Compound; Symmetry; Case; Method; Magnetic moment [μB per atom]
cubic CoTa7; Im-3m, No. 229; on the lattice of V7Co; r2SCAN-L; 0.00